Calculated properties

## thermal ALD of Ni2Al3 on Al-terminated Ni2Al3(10-11) from Ni(acac)2, then Al(CH3)3, then H2, doses: 10 Pa for 2 s then 100 Pa for 10 s then 100 Pa for 10 s, with 5 s purges, acac: acetylacetonate
a mean-field microkinetic model on optB88-vdW//rev-vdW-DF2 (worse than guessing on published processes) results
remark: this model missed its lab check; the precursor already loosens a ligand as it lands; the model has no sink for the precursor's carbon, so any that stays limits growth; saturation is unsure, as dense layers rebuild the surface; the cycles deposit an excess of the co-reactant's metal, with solid C favoured; the co-reactant alone keeps depositing its own metal
net growth per cycle (GPC) of Al at 400 °C: 1.8 atoms/nm²
net growth per cycle (GPC) of Ni at 400 °C: 0.00 atoms/nm²

## thermal ALD of NiAl on Al-terminated NiAl(100) from Ni(Me-amd)2, then Al(N(CH3)2)3, then H2, doses: 10 Pa for 2 s then 100 Pa for 10 s then 100 Pa for 10 s, with 5 s purges, Me-amd: N,N'-dimethylacetamidinate
a mean-field microkinetic model on optB88-vdW//rev-vdW-DF2 (worse than guessing on published processes) results
remark: this model missed its lab check; growth from the precursor alone may be false; the precursor already loosens a ligand as it lands; the model has no sink for the precursor's carbon, so any that stays limits growth; saturation is unsure, as dense layers rebuild the surface; unlimited, CVD-like growth from an endless supply of gas, off the film's composition, with solid C favoured
net growth per cycle (GPC) of Al at 100 °C: 0.61 atoms/nm²
net growth per cycle (GPC) of Ni at 100 °C: 3.3 atoms/nm²
net growth per cycle (GPC) of Al at 200 °C: 0.00 atoms/nm²
net growth per cycle (GPC) of Ni at 200 °C: 2900 atoms/nm²
net growth per cycle (GPC) of Al at 300 °C: 0.00 atoms/nm²
net growth per cycle (GPC) of Ni at 300 °C: 2400 atoms/nm²

## thermal ALD of CuAl on Al/Cu-terminated η2-CuAl(001) (axes b < c < a) from [Cu(Me-amd)]2, then AlCl3, then H2, doses: 10 Pa for 2 s then 100 Pa for 10 s then 100 Pa for 10 s, with 5 s purges, Me-amd: N,N'-dimethylacetamidinate
a mean-field microkinetic model on optB88-vdW//rev-vdW-DF2 (worse than guessing on published processes) results
remark: this model missed its lab check; growth from the precursor alone may be false; the precursor already loosens a ligand as it lands; the model has no sink for the precursor's carbon, so any that stays limits growth; saturation is unsure, as dense layers rebuild the surface; self-limited growth, off the film's composition, with solid C favoured; not yet steady
net growth per cycle (GPC) of Al at 200 °C: 0.00 atoms/nm²
net growth per cycle (GPC) of Cu at 200 °C: 2.0 atoms/nm²

## thermal ALD of RuAl on Al/Ru-terminated RuAl(110) from Ru(EtCp)2, then AlH3(N(CH3)3), doses: 10 Pa for 2 s then 100 Pa for 10 s, with 5 s purges
a mean-field microkinetic model on optB88-vdW//rev-vdW-DF2 (worse than guessing on published processes) results
remark: this model missed its lab check; the model has no sink for the precursor's carbon, so any that stays limits growth; the cycles deposit an excess of the co-reactant's metal, with solid Al4C3 favoured; the co-reactant alone keeps depositing its own metal
net growth per cycle (GPC) of Al at 100 °C: 4.6e+06 atoms/nm²
net growth per cycle (GPC) of Ru at 100 °C: 0.00 atoms/nm²

## Ti(CH3)Cl3/AlH3(N(CH3)3) thermal ALD process for Al3Ti on Al-terminated Al3Ti(110), doses: 10 Pa for 2 s then 100 Pa for 10 s, with 5 s purges
a mean-field microkinetic model on RPBE//rev-vdW-DF2 (worse than guessing on published processes) results
remark: this model missed its lab check; growth from the precursor alone may be false; the model has no sink for the precursor's carbon, so any that stays limits growth; saturation is unsure, as dense layers rebuild the surface; the cycles deposit an excess of the co-reactant's metal, off the film's composition; the amount may depend on the film's assumed reach; the co-reactant alone keeps depositing its own metal; the precursor alone deposits more if its residues can form a compound
net growth per cycle (GPC) of Al at 200 °C: 1.6e+06 atoms/nm²
net growth per cycle (GPC) of Ti at 200 °C: 5.0 atoms/nm²
net growth per cycle (GPC) of Al at 300 °C: 1.5e+06 atoms/nm²
net growth per cycle (GPC) of Ti at 300 °C: 14 atoms/nm²

## thermal ALD of ZrAl3 on Al-terminated D023-ZrAl3(110) from Zr(N(CH3)2)4, then Al(C2H5)3, doses: 10 Pa for 2 s then 100 Pa for 10 s, with 5 s purges
a mean-field microkinetic model on r2SCAN+rVV10//rev-vdW-DF2 (worse than guessing on published processes) results
remark: this model missed its lab check; growth from the precursor alone may be false; the model has no sink for the precursor's carbon, so any that stays limits growth; saturation is unsure, as dense layers rebuild the surface; unlimited, CVD-like growth from an endless supply of gas, with solid ZrC favoured; the amount may depend on the film's assumed reach; the co-reactant alone keeps depositing its own metal; the precursor alone deposits more if its residues can form a compound
net growth per cycle (GPC) of Al at 400 °C: 65 atoms/nm²
net growth per cycle (GPC) of Zr at 400 °C: 16 atoms/nm²

## thermal ALD of Al3Sc on Al/Sc-terminated Al3Sc(111) from Sc(Me-amd)Cp2, then AlCl3, then H2, doses: 10 Pa for 2 s then 100 Pa for 10 s then 100 Pa for 10 s, with 5 s purges, Me-amd: N,N'-dimethylacetamidinate
a mean-field microkinetic model on optB88-vdW//rev-vdW-DF2 (worse than guessing on published processes) results
remark: this model missed its lab check; the model has no sink for the precursor's carbon, so any that stays limits growth; saturation is unsure, as dense layers rebuild the surface; no growth of Al3Sc, with solid ScN favoured; that may be false, as this functional puts deposition too far uphill; not yet steady
net growth per cycle (GPC) of Al at 200 °C: -0.048 atoms/nm²
net growth per cycle (GPC) of Sc at 200 °C: -0.013 atoms/nm²

## thermal ALD of CuAl2 on Al/Cu-terminated θ-CuAl2(101) from Cu(hfac)(vtms), then AlCl3, then H2, doses: 10 Pa for 2 s then 100 Pa for 10 s then 100 Pa for 10 s, with 5 s purges, hfac: hexafluoroacetylacetonate, vtms: vinyltrimethylsilane, SiC5H12
a mean-field microkinetic model on RPBE//rev-vdW-DF2 (worse than guessing on published processes) results
remark: this model missed its lab check; the precursor already loosens a ligand as it lands; the model has no sink for the precursor's carbon, so any that stays limits growth; saturation is unsure, as dense layers rebuild the surface; no growth of CuAl2, with solid C favoured; that may be false, as this functional puts deposition too far uphill
net growth per cycle (GPC) of Al at 100 °C: 0.00 atoms/nm²
net growth per cycle (GPC) of Cu at 100 °C: 0.00 atoms/nm²